Calculated properties

At the r²SCAN+rVV10 level, the (10-10) surface of CaCoOS in P63mc shows a surface energy γ of 0.91 J m⁻².
At the r2SCAN meta-GGA level, Zr<sub>2</sub>S<sub>3</sub> (zirconium sulfide) in Fddd shows a cell volume per atom of 20.5 Å^3/atom.